Calculations on the reaction SiCl4(g) → SiCl3* + Cl* (dissociative adsorption) at two top atoms that face each other across a trough (bare Si and bare Si) on otherwise H-terminated Si(110) (1.25 nm² cell) with RPBE//r²SCAN+rVV10 (remark: not checked against measurements) yield a binding energy before reaction (negative if bound) of 0.20 eV and a reaction energy ΔE, separated reactants → product of -1.25 eV.